{"compound": "PtIn4", "space_group": "Pm-3m", "method": "r2SCAN", "atomic volume [Å3/atom]": 28}
{"compound": "Ge5C", "space_group": "P3m1", "method": "LDA", "average DOS within approximately ±0.2 eV of the Fermi level [states/eV per atom]": 0.068}
{"compound": "ZrAg2Au", "space_group": "I4/mmm", "method": "PBEsol", "wavenumber of the lowest-lying optical phonon at the Brillouin zone centre (negative if imaginary) [1/cm]": 105.3}
{"compound": "H4PbNCl3", "space_group": "R3", "system": "+2.25% shear deformation between [1-100] and [0001]", "method": "DD-RSH-CAM", "calculated energy band gap [eV]": 4.5}
{"compound": "Mn3Ge", "space_group": "I4/mmm", "system": "(100) in-plane biaxial strain of +0.5%", "method": "r2SCAN", "remark": "not the ground state", "average DOS within approximately ±0.2 eV of the Fermi level [states/eV per atom]": 0.641, "average v_F [10⁵ m/s]": 3.508, "spin polarization near the Fermi level [%]": -29.44, "largest on-site spin moment [μB]": 3.478, "E_strained − E_unstrained [meV atom⁻¹]": 42.64, "mean in-plane stress (negative in compression) [GPa]": -6.681, "lab value": "unstrained Mn3Ge (D0_22, I4/mmm): ordered moment = 1.9 μB (for Mn, 298 K, composition Mn3.4Ge, site II)"}
{"compound": "Ba2LaTaO6", "space_group": "R-3", "system": "+0.8% uniaxial strain along [1-100]", "method": "HSE06", "unit-cell edge length c [angstrom]": 14.87, "volumetric mass density [g/cm³]": 7.115, "mean distance to the closest neighbouring atom [angstrom]": 2.179, "average lateral strain [%]": -0.355}
{"compound": "AgInC4N4", "space_group": "P-43m", "system": "at 6 GPa", "method": "r2SCAN", "remark": "without LO-TO splitting", "highest-frequency Γ mode without LO–TO splitting [1/cm]": 2358}
{"compound": "TiMo2Al", "space_group": "Ama2", "method": "SCAN", "remark": "doubtful: it includes the strain energy of another functional's geometry", "ΔH_f [eV/atom]": -0.3}
{"compound": "TaW4Ru", "space_group": "Cmm2", "method": "MACE-MPA-0 (machine-learned potential)", "wavenumber of the lowest-lying optical phonon at the Brillouin zone centre (negative if imaginary) [1/cm]": 47.17}
{"compound": "Ag2In2SeS3", "space_group": "C2", "system": "(001) in-plane biaxial strain of +1%", "method": "PBEsol", "atomic volume [Å3/atom]": 25}
{"compound": "FeAu", "space_group": "P4/nmm", "method": "WC", "calculated energy band gap [eV]": 0.0}
{"compound": "cubic distrontium silicide", "system": "biaxially strained by +1.6% in the (001) plane, cell otherwise fixed", "method": "CHGNet 0.3.0 (machine-learned potential)", "E_strained − E_unstrained [meV atom⁻¹]": 4.370, "mean in-plane stress (negative in compression) [GPa]": 1.191}
{"compound": "Ta3PtN", "space_group": "Pmmm", "method": "r2SCAN", "average DOS within approximately ±0.2 eV of the Fermi level [states/eV per atom]": 0.622}
{"compound": "CaCuRuGe2", "space_group": "I-4m2", "method": "MACE-MPA-0 (machine-learned potential)", "atomic volume [Å3/atom]": 18}
{"compound": "TiPd4", "space_group": "I4/m", "method": "PBEsol", "elastic stiffness coefficient c33 [GPa]": 249.4, "elastic stiffness coefficient c44 [GPa]": 98.83, "Drude plasma energy ħω_p averaged over directions [eV]": 2.723, "ħω_p,ab [eV]": 2.682, "intraband plasma frequency ω_p (E ∥ c) [eV]": 2.803, "direction-averaged resistivity scaling figure of merit (ρ_0λ) [10⁻¹⁶ Ω m²]": 14.51}
{"compound": "TiCuAl4", "space_group": "I4/mmm", "method": "PET-MAD-S 1.6 (machine-learned potential)", "remark": "without LO-TO splitting", "highest-frequency Γ mode without LO–TO splitting [1/cm]": 382}
{"compound": "TaCo2In", "space_group": "Fm-3m", "method": "HSE12s", "remark": "doubtful", "atomic volume [Å3/atom]": 15}
{"compound": "Pb2SiGe3", "space_group": "Cm", "method": "PBEsol", "remark": "metallic, and in good metals electrons carry most of the heat; the lattice part leaves out scattering by electrons, so may be too high", "wavenumber of the lowest-lying optical phonon at the Brillouin zone centre (negative if imaginary) [1/cm]": 36.80, "lattice thermal conductivity at 300 K, averaged over x, y and z [W/(m K)]": 7.145, "isotopically pure lattice thermal conductivity κ_pure at 300 K, averaged over x, y and z [W/(m K)]": 7.255}
{"compound": "TaVN2", "space_group": "Pmn2_1", "method": "PET-MAD-S 1.6 (machine-learned potential)", "ΔH_f [eV/atom]": -0.9}
{"compound": "W2V2CN3", "space_group": "Pm", "system": "in the unit cell of Nb2V2CN3", "method": "r2SCAN", "mean distance to the closest neighbouring atom [angstrom]": 2.065, "avg. NN distance at the W site (6 neighbors) [angstrom]": 2.188}
{"compound": "Ta5Mn", "space_group": "P4/mmm", "method": "PBEsol", "remark": "without LO-TO splitting", "highest-frequency Γ mode without LO–TO splitting [1/cm]": 243}
{"compound": "In3GaTeS3", "space_group": "Pm", "method": "r2SCAN", "average ε_∞": 9.230, "long-wavelength refractive index n_∞ averaged over polarisation directions": 3.038}
{"compound": "Ni2AuCu", "space_group": "P4/mmm", "method": "PBEsol", "elastic stiffness coefficient c12 [GPa]": 167.7, "elastic stiffness coefficient c13 [GPa]": 173.0, "elastic stiffness coefficient c33 [GPa]": 251.4, "elastic stiffness coefficient c44 [GPa]": 105.2, "largest on-site spin moment [μB]": 0.362, "ν (Hill average)": 0.343}
{"compound": "RbY2InS4", "space_group": "P-6m2", "system": "(11-20) in-plane biaxial strain of -1%", "method": "PBEsol", "static k value": 17}
{"compound": "V2CSn", "space_group": "P6_3/mmc", "system": "in the unit cell of V2CGe", "method": "PBEsol", "average DOS within approximately ±0.2 eV of the Fermi level [states/eV per atom]": 0.602}
{"compound": "FeMn4Ge3", "space_group": "P4/mmm", "method": "PET-OMat-S (machine-learned potential)", "wavenumber of the lowest-lying optical phonon at the Brillouin zone centre (negative if imaginary) [1/cm]": 58.11}
{"compound": "Y2PtCuAl4", "space_group": "Amm2", "system": "in the unit cell of Sc2PtCuAl4", "method": "TM", "average DOS within approximately ±0.2 eV of the Fermi level [states/eV per atom]": 0.269}
{"compound": "Al3Ni2", "space_group": "Immm", "system": "biaxially strained by +2% in the (100) plane, cell otherwise fixed", "method": "PET-MAD-S 1.6 (machine-learned potential)", "remark": "without LO-TO splitting", "highest-frequency Γ mode without LO–TO splitting [1/cm]": 339}
{"compound": "half-Heusler TiPtGe", "space_group": "F-43m", "method": "evGW@r2SCAN", "calculated smallest direct gap [eV]": 2.365}
{"compound": "K2LiIrCl6", "space_group": "I4/m", "method": "HSE06", "ΔH_f [eV/atom]": -1.5}
{"compound": "Mg2Cd3S3Se2", "space_group": "R3m", "system": "(0001) in-plane biaxial strain of +1.5%", "method": "PET-MAD-S 1.6+D3(BJ) (machine-learned potential)", "E_strained − E_unstrained [meV atom⁻¹]": 3.370, "mean in-plane stress (negative in compression) [GPa]": 1.398}
{"compound": "RbKAlF5", "space_group": "Pmmm", "method": "HISS+SOC", "calculated smallest direct gap [eV]": 9.623}